DFT results

[RPBE ΔSCF on r2SCAN+rVV10 geometries] bare (0001)-oriented cobalt surface, C atom (bonded to 3 H and C; 3.8 Å above the adsorbate-free surface's top heavy atom) of intact adsorbed AlEt3, at a coverage of 1.19/nm² (remark: its lab check passed, but had no case like this; partly dissociated, with a bond stretched by over 18%; at best metastable, as a reacted form is lower; the hole is probably overscreened in this small cell): C 1s binding energy (referenced to the Fermi level, calibrated to one measured line) = 284.48 eV